First-principles data

* ordered NbWS2.5Se1.5 (P3m1), neutral S-site vacancy (V_S) (site 5 of 5), 36-atom cell, from the pure elements: LDA (remark: doubtful: it includes the strain energy of another functional's geometry) formation energy 4.14 eV
* Al6Ga (C2/m), neutral Al-site vacancy (V_Al) (next to 12 Al), 35-atom cell, Al-rich: PBEsol formation energy 0.78 eV
* ordered Hf0.5Ti0.5GeSi (F222), neutral C interstitial defect (C_i), 36-atom cell, from the pure elements: rev-vdW-DF2 (remark: doubtful: it includes the strain energy of another functional's geometry) formation energy 1.52 eV
* NbMoCN (P3m1), neutral Nb-on-Mo antisite, 36-atom cell, from the pure elements: PBE formation energy -0.68 eV